Computed values

With r2SCAN+rVV10, we obtain for the ligand transfer F* + Al(CH3)3 → CH3* + AlF(CH3)2, which hands CH3 to a top In atom (originally bonded to 3 O and 3 F; already with 2 CH3 in place of as many F; already 2.7 Å from its original site) on fluorinated (111)-oriented slab of bixbyite In2O3 with 3.4 × 10¹⁴ fluorine atoms per cm² (1.78 nm² surface cell) (remark: this method missed its lab check on barriers; a higher saddle may lie on the way; the reagent may bind far more strongly at the surface's O) a barrier height measured from the adsorbed state of 0.92 eV.
Calculations on the vacancy–P complex (Va_Si–P_Si) in hafnon (HfSiO4) (charge 0, C1 symmetry, local vibrational mode: the 2nd highest of 2) with PBEsol at r2SCAN's lattice (remark: its lab check passed, but had no case like this; may lie within the host's longitudinal optical band) yield an ω_harm of 1120 cm^-1.
Calculations on the etch step (*O)3Si(OH) + HCl(g) → (*O)3SiCl + H2O(g) (HCl replacing OH) on amorphous SiO2 surface bearing 1.4 free OH groups per square nanometer (scission of the 1.62 Å bond at the Si with starting Si-O bonds of 1.62, 1.64, 1.64 and 1.66 Å, in-plane cell area 1.45 nm²) with RPBE//r2SCAN+rVV10 (remark: not checked against measurements; one patch of a glass that a learned potential made; one site of one small amorphous model; the surface is metastable, as it has a lower form) yield an initial-state adsorption energy E_ad (negative for binding) of 0.14 eV.
With r2SCAN, we obtain for the Si–Nb complex (Si_Hf–Nb_Hf) in monoclinic HfO2 [P21/c] (spin magnetic moments of 1 and 2 μB in charge states 0 and -1, respectively, metastable in charge state 0) (remark: such values missed their lab check) a Franck–Condon shift d_FC in charge state 0, from the geometry of charge state -1 of 0.82 eV, a mean number of phonons emitted (Huang–Rhys factor) on relaxing in charge state 0 from the charge -1 geometry of 15, an effective mode energy in charge state 0, one-dimensional 0/-1 configuration coordinate of 47 meV, a Franck–Condon shift d_FC in charge state -1, from the geometry of charge state 0 of 0.78 eV, a mean number of phonons emitted (Huang–Rhys factor) on relaxing in charge state -1 from the charge 0 geometry of 15 and an effective mode energy in charge state -1, one-dimensional 0/-1 configuration coordinate of 45 meV.
Calculations on an In atom (bonded to 5 O; to 6 O without the defect; 3.66 Å from the defect) at an O vacancy (charge 0; the missing O was bonded to 3 In and 1 Zn; nearest metals In at 1.6 Å, Zn at 1.8 Å, In at 2.0 Å, In at 2.9 Å and In at 3.7 Å) in amorphous In-Zn-O with In:Zn = 2:1 with HSE06 on r2SCAN geometries (remark: such values missed their lab check, which had only other elements; a learned potential made the glass; includes a lasting rearrangement of the glass) yield an indium-115 quadrupolar coupling C_Q of -97 MHz.
With rev-vdW-DF2 on r2SCAN+rVV10 geometries, we obtain for one H2O molecule in a-As2Se3 (remark: not checked against measurements; a learned potential made the glass) a median lowest-site insertion energy E_ins (5 cells, free-gas reference, negative = bound) of -0.55 eV.
With r2SCAN+rVV10, we obtain for the etch step *Mg + *OH + HF(g) → *Mg-F + H2O(g) (HF turning OH into H2O) on hydroxylated MgO(111), with 13.1 bridging OH per nm² (0.91 nm² cell) (remark: the saddle may be that of another motion) an out-of-plane dipole change per cell at the transition state (relative to the surface before reaction, positive outwards) of -0.96 e Å.
Calculations on a (111) rs-MgO/rs-CaO SL (alternating slabs of 3 and 1 cation planes, no applied stress, R-3m, pseudocubic basis (a ≤ b ≤ c)) with PBEsol on r2SCAN+rVV10 geometries (remark: this method missed its lab check) yield an electronic contribution to the permittivity along a of 3.45, a bb component of the electronic dielectric tensor of 3.45 and a high-frequency dielectric constant along c of 3.45.
With rev-vdW-DF2, we obtain for Al(CH3)2 on Al/Sc-terminated Al3Sc(111) with 8.6 preadsorbed CH3 per nm² (surface cell area 1.16 nm²) a shortest bond from adsorbate Al to surface Al of 2.68 Å, a d_max(Al-C) within the adsorbate of 2.00 Å and a r(C–H) within the adsorbate of 1.10 Å.
With r2SCAN, we obtain for an In atom (bonded to 5 O; 2.85 Å from the defect) at interstitial H (charge +1; as a hydroxyl; nearest metals In at 2.5 Å, Zn at 2.5 Å, Zn at 2.8 Å, In at 2.9 Å and In at 3.0 Å) in amorphous indium gallium zinc oxide with an atomic ratio of In:Ga:Zn = 3:2:1 (remark: not checked against measurements; a learned potential made the glass; without the cell's charged background, about 0.2 eV higher per unit of positive charge; with the core hole its sign may differ) an initial-state chemical shift of the In 1s binding energy from its mean in the defect-free film of 0.18 eV and a change in the atom's initial-state In 1s binding energy on introducing the defect of -0.14 eV.
With LAK on r2SCAN geometries, we obtain for an O atom (bonded to 1 In and 3 Zn; 3.51 Å from the defect) at an O vacancy holding one H (charge +1; as H on metal; the missing O was bonded to 2 In and 1 Zn; nearest metals Zn at 2.0 Å, In at 2.1 Å, In at 2.5 Å, Zn at 2.8 Å and Zn at 3.2 Å) in amorphous In-Zn-O with In:Zn = 1:5 (remark: such values missed their lab check; a learned potential made the glass) a ¹⁷O quadrupole coupling C_Q (eQV_zz/h) of -2.15 MHz.
With r2SCAN + defect scattering theory, we obtain for the rearranged defect that started as N on the Al site in Ni5Al3 [Cmmm] (started at the Al 4j position, cell setting a < b) (remark: not checked against measurements; a host atom left its site as it relaxed) a Tr(Δρ_0)/(3c) (c → 0) of 50.0 μΩ cm per at.%, a dρ_0,a/dc (c → 0) of 38.9 μΩ cm per at.%, a residual resistivity increase per at.% of defects along [010], dilute limit of 75.8 μΩ cm per at.% and an out-of-plane (c-axis) residual resistivity per at.%, dilute limit of 35.4 μΩ cm per at.%.
With r2SCAN, we obtain for an In atom (bonded to 6 O; to 5 O without the defect; 2.42 Å from the defect) at interstitial H (charge -1; as a hydroxyl; nearest metals In at 2.4 Å, In at 2.5 Å, In at 2.5 Å, In at 2.9 Å and Ga at 3.2 Å) in amorphous In-Ga-O with In:Ga = 2:1 (remark: not checked against measurements; a learned potential made the glass; it may ionize in a larger cell; metals trap two of the electrons, and in HSE06 such forms are almost never as stable as charge +1; includes a lasting rearrangement of the glass; without the cell's charged background, about 0.2 eV higher per unit of positive charge; with the core hole its sign may differ) an initial-state chemical shift of the In 1s binding energy from its mean in the defect-free film of -0.35 eV and a change in the atom's initial-state In 1s binding energy on introducing the defect of -0.25 eV.
Calculations on the band of the umbrella of CH3 bonded to Al (one mode per cell) at the reacting site before the step Cl* + AlMe2* → AlMe2Cl (earlier: AlMe2Cl monomer dissociates at its bond to Cl) on clean Ir(111) (cell area 1.0 nm²) with rev-vdW-DF2 (remark: not checked against measurements) yield an IR intensity per cell from the dynamic dipole normal to the surface of 3.0 km/mol.
With HSE06 ΔSCF on r2SCAN+rVV10 geometries, we obtain for a Si atom (in Cl2HSi; bonded to H and 2 Cl, and to N of the surface) of reacted SiHCl3 (split into Cl2HSi (on N and Si) and Cl (on Si)) on clean β-Si3N4(0001) slab (at a coverage of 0.67/nm²) (remark: not checked against measurements; the surface is metastable, as it has a lower form; other products may be lower) an E_B(Si 2p3/2) − E_B(Si 2p3/2 of gaseous SiHCl3, site bonded to H and 3 Cl) of -1.12 eV.
Calculations on the reaction Nb-O + H2 → Nb-H + H-O of one molecule with one Nb-O bond in a-Nb2O5 (for one representative 2 Å Nb–O bond, attacked Nb coordinated by 6 O, leaving O by 2 Nb, Nb–O–Nb angle 163°) with r2SCAN+rVV10 (remark: barely checked against measurements; a learned potential made the glass; probably about 0.2 eV too low, to judge by coupled cluster on molecules; the search is unsure in glasses with a metal; reducing the cations instead may be far more favourable; the attacked bond doesn't fully break; a higher saddle may lie on the way) yield an energy of the transition state with respect to the separated reactants (free molecule and glass) of 1.72 eV and an E_act with respect to the molecule's most favorable state next to the bond of 1.29 eV.
Calculations on an O atom (in C5HF6O2; bonded to C, and to Zn of the surface) of reacted hexafluoroacetylacetone (enol) (split into C5HF6O2 (on Zn) and H (on O)) on wurtzite ZnO(10-10) fluorinated to 11.9 F/nm² (at a coverage of 0.75/nm²) with r2SCAN ΔSCF on r2SCAN+rVV10 geometries (remark: its lab check passed, but had no case like this; the surface is metastable, as it has a lower form; other products may be lower) yield a BE(O 1s) relative to E_vac of the surface prior to adsorption (single-line experimental calibration) of 538.27 eV, a ΔBE(O 1s) vs. the substrate peak of 1.10 eV, an initial-state O 1s chemical shift referenced to the substrate signal of 0.19 eV and a relaxation contribution to the O 1s chemical shift with respect to the substrate peak of 0.91 eV.
With r2SCAN molecular dynamics, we obtain for the recoil ejection of O from the surface of reconstructed bare β-Ga2O3(010) (momentum imparted along the outward normal to O lying 1.53 Å below the uppermost atom and held to the surface by 3 O-Ga bonds, 1.37 nm² surface cell at 0 K) (remark: not checked against measurements) an estimated residual outward kinetic energy of O after escape, for a recoil energy of 8.658 eV of 0.13 eV, an estimated residual outward kinetic energy of O after escape, for a recoil energy of 9.463 eV of 0.77 eV and an estimated residual outward kinetic energy of O after escape, for a recoil energy of 10.28 eV of 1.39 eV.
With HSE06, we obtain for Si on Al's site next to a vacancy of Al in wurtzite AlN [P63mc] (net spin 2 μB at charge 0 and 1 μB at charge -1) (remark: such values missed their lab check) a spectral width of the emission at T = 0 K (h⁺ capture, initial q = -1) of 0.46 eV.
With r2SCAN, we obtain for an O atom (bonded to 3 In; 3.10 Å from the defect) at an O vacancy (charge +2; the missing O was bonded to 3 In; nearest metals In at 2.5 Å, In at 2.6 Å, In at 2.6 Å, In at 3.4 Å and In at 3.4 Å) in amorphous In-Zn-O with In:Zn = 5:1 (remark: such values missed their lab check; a learned potential made the glass) a ¹⁷O quadrupole coupling C_Q (eQV_zz/h) of 5.94 MHz and a η (EFG) of 0.66.
Calculations on a Zn atom (bonded to 4 O; 3.79 Å from the defect) at an O vacancy holding one H (charge +1; as H on metal; the missing O was bonded to 1 In, 1 Ga and 2 Zn; nearest metals Zn at 1.8 Å, Zn at 1.9 Å, In at 2.2 Å, Ga at 2.3 Å and Zn at 3.4 Å) in amorphous indium gallium zinc oxide with an atomic ratio of In:Ga:Zn = 2:1:3 with HSE06 on r2SCAN geometries (remark: such values missed their lab check; a learned potential made the glass) yield an electric quadrupole interaction constant C_Q(⁶⁷Zn) of 21.4 MHz.
With r2SCAN, we obtain for rock salt Al0.75Sc0.25N with Ca on 8.33% of the cation sites and Zr on 8.33% of the cation sites (stress-free, one quasi-random Al28Sc12Zr4Ca4N48 cell) (remark: not checked against measurements) an a-axis length of 4.314 Å.
Calculations on the etch step (*Ge)GeF3 + HF(g) + NH3(g) → *GeH + GeF4(g) + NH3(g) (HF breaking the last Ge-Ge back bond, with NH3 as the proton's relay; once the site has reacted with 2 HF) on Ge(100)-(2×1), with one H on each dimer atom (1.28 nm² cell) with HSE06-D3(BJ)//r2SCAN+rVV10 (remark: its k-points omit Γ, so the gap may be too wide; may include the relief of strain in an etched pit) yield a calculated electronic gap of the thin product slab (surface states included, no gas-phase products present) of 1.88 eV, a vacuum-aligned highest occupied level of the product slab, free of gaseous products of -5.14 eV and a lowest unoccupied eigenvalue of the reacted slab, referenced to the vacuum level, with no gas-phase products present of -3.26 eV.
Calculations on a W interstitial defect in ordered Hf0.5Zr0.5O2 [P-1] (ordered alloy) with DD-RSH-CAM (remark: a lower state may be missing; spin-orbit coupling matters here, and is left out; less sure for a partly filled d or f shell; this method missed its lab check) yield a (2-/0) defect level above the top of the valence band of 5.73 eV and a (2-/0) defect level below the bottom of the conduction band of 0.80 eV.
Calculations on N2O* → NO* + N* on Ru(0001) precovered with 5.9 Cl/nm² (surface cell area 1.02 nm²) with rev-vdW-DF2 (remark: not checked against measurements) yield a ΔE of reaction with adsorbates at infinite separation of -1.93 eV.
With r2SCAN, we obtain for the H–Sr complex (H_i–Sr_La) in rhombohedral LaAlO3 (lowest-energy configuration for each charge state) (remark: rough, as the host's stress is far from linear; the pair may not be bound; not checked against measurements) a min eig(P_ij), elastic dipole tensor, q = -2, E_F − E_VBM = 0 (positive for expansion) of -1.9 eV, an intermediate principal double-force moment of the defect (elastic dipole, positive = expansive), charge -2, Fermi level at the top of the valence band of 12.4 eV and a largest eigenvalue of the defect force-dipole tensor at charge -2, with the Fermi level at the valence band edge (positive when the defect expands the lattice) of 14.8 eV.
Calculations on W-site Au at an edge dislocation with b ∥ ⟨100⟩ in W [Im-3m] (b = ⟨100⟩, line direction ⟨011⟩, slip plane (011), defect spacing of 8.9 Å along the line) with PBEsol yield a d_NN(Au) in the bulk of 2.78 Å and a Löwdin atomic charge on Au (bulk) of 0.66 e.
Calculations on Y on Ir's site in IrO2 [P42/mnm] with r2SCAN (remark: not checked against measurements) yield a solution energy of Y relative to bulk Y and bulk Ir of -5.71 eV.
With r2SCAN on r2SCAN+rVV10 geometries, we obtain for a Si atom (in C4H12NSi; bonded to N and 2 C, and to 2 Ta of the surface) of reacted SiMe3(NMe2) (split into C4H12NSi (on Ta), CH2 (on Ta) and H (on Ta)) on bare θ-TaN(0001), ending in Ta (at a coverage of 1.12/nm²) (remark: the surface is metastable, as it has a lower form; other products may be lower) a net Bader charge of the silicon atom in the ground state of 1.60 e, a net Bader charge of the core-ionized silicon atom, core-hole charge included of 0.90 e and an adsorbate's uptake of Bader electrons in response to core ionisation (overstates the charge transfer) of 0.90.
With r2SCAN, we obtain for an unsupported (001) film with a thickness of 0.59 nm, made of TaAs [I41md] (4 atomic layers thick, inequivalent surfaces, Ta-terminated top covered by an ordered fluorine overlayer at 8.4 atoms nm⁻², T = 300 K, current ∥ the less conductive in-plane ⟨100⟩ axis) (remark: not checked against measurements) a Sharvin conductance per unit width of 2.74 G₀/nm, a G_ballistic/A of 0.363 ×10¹⁵ S/m², a (G_bal/A)/(G_bal/A)_bulk of 8.89 and a bulk-normalized conductivity (CRTA, same τ as bulk) of 5.34.
With RPBE ΔSCF on r2SCAN+rVV10 geometries, we obtain for a C atom (in CH3Al; bonded to 3 H and Al) of the adsorbed product of the step AlMe2* → AlMe* + Me* (earlier: AlMe3 monomer dissociates at its bond to Me) on bare Al(111) (coverage 0.91 per nm²) (remark: its lab check passed, but had no case like this; the product may have lower forms) a BE(C 1s) relative to the Fermi edge with single-line experimental calibration of 283.74 eV.
Calculations on the S–Pt complex (S_Si–Pt_Si) in Si (charge +1, spin 1/2, about C1 symmetry, nucleus: Si with 4 Si at 2.35 to 2.37 Å, 5.92 Å from the atom with the most spin) with r2SCAN on HSE06 geometries (remark: the isotropic part lacks core polarization) yield a Si-29 contact hyperfine constant of -26.2 MHz and an anisotropic part b of the silicon-29 hyperfine interaction (where A∥ = a + 2b) of -3.89 MHz.